DFT results

At the DFT (PBE) level, monoclinic SnMnN₂ (space group C2/m) (under biaxial strain of +2.4% in the (010) plane) shows a lattice constant a of 5.676 Å, a lattice constant b of 3.192 Å, a lattice constant c of 5.748 Å, a density of 6.797 g/cm³, a mean distance to the nearest neighbour of 2.282 Å and a shortest distance from N to its first shell of neighbours of 2.261 Å.